orthorhombic strontium zinc tin selenide (SrZnSnSe4) (space group Ama2, #40) by r²SCAN and r²SCAN+rVV10 -> largest component of the Pockels tensor 5.24 pm/V, maximum electro-optic figure of merit n³r 79.1 pm/V, maximum electro-optic figure of merit n³r/ε (ε along the field) 8.68 pm/V
monoclinic lithium iron tin oxide (Li2Fe3SnO8) (space group Cc, #9) by r²SCAN+U -> cell volume per atom 10.5 Å^3/atom
α-Al2O3, calculated at 300 K by r2SCAN -> third- to second-order force ratio F3/F2 in percent at classical thermal displacements 10, percent of heat-carrying phonon scattering due to four-phonon processes 3, percent of lattice heat conduction due to interband phonon tunneling 2
hexagonal zinc indium sulfide (Zn2In2S5) (space group P63mc, #186) by HSE06 + SOC -> intrinsic Seebeck coefficient at 600 K with DOS scattering -711 uV/K, intrinsic Seebeck coefficient at 900 K with DOS scattering -472 uV/K
orthorhombic intermetallic MnFe2Sn3 (space group Cmmm, #65) by r2SCAN -> directionally averaged linear thermal expansion coefficient αL at 100 K 12.1 ×10⁻⁶ K⁻¹, directionally averaged linear thermal expansion coefficient αL at 200 K 16.4 ×10⁻⁶ K⁻¹, directionally averaged linear thermal expansion coefficient αL at 300 K 17.6 ×10⁻⁶ K⁻¹, directionally averaged linear thermal expansion coefficient αL at 400 K 18.0 ×10⁻⁶ K⁻¹, directionally averaged linear thermal expansion coefficient αL at 500 K 18.2 ×10⁻⁶ K⁻¹, directionally averaged linear thermal expansion coefficient αL at 700 K 18.4 ×10⁻⁶ K⁻¹
tetragonal calcium indium nitride (Ca4In2N) (space group I41/amd, #141) by r2SCAN -> intraband plasma frequency Ωp 2.6 eV, rms electron speed at EF 0.45 ×10⁶ m/s, ħω_ln 13 meV, λ-weighted rms phonon frequency √⟨ω²⟩ 18 meV, λ⟨(ħω)²⟩ 72 meV², phonon energy ħω where cumulative λ(ω) reaches λ/2 11 meV
orthorhombic rubidium thorium sulfide (Rb2Th2S5) (space group Cmce, #64), calculated at 600 K by r²SCAN+rVV10 -> median phonon MFP for thermal transport 14 nm, median vg (heat carriers) 2.2 km s⁻¹, median phonon scattering time for heat-carrying modes 6.1 ps
kiddcreekite (Cu6SnWS8) by r²SCAN + SOC (remark: The undoped crystal's own electrons and holes change the coefficient by 10 μV/K or more up to 10¹⁸ per cm³ at 600 K and up to 10¹⁹ at 900 K, and the second set's often at heavier doping and lower temperature too. Those values hang on the gap, and on giving electrons and holes the same relaxation time. r2SCAN usually makes a gap too narrow. HSE06 gives these bands a gap of 1.60 eV) -> intrinsic Seebeck coefficient at 600 K with DOS scattering -612 uV/K, intrinsic Seebeck coefficient at 900 K with DOS scattering -410 uV/K